First-principles data

We ran MACE-MPA-0+D3(BJ) (machine-learned potential) on Y<sub>2</sub>ZnCu<sub>2</sub>S<sub>5</sub> in No. 8 (remark: without LO-TO splitting) and found that its highest zone-center phonon is 359 cm⁻¹.

We ran PET-OMAD-S (machine-learned potential) on Ca2AuCu4As3 in P-4m2 (remark: without LO-TO splitting) and found that its highest zone-center phonon is 264 cm⁻¹.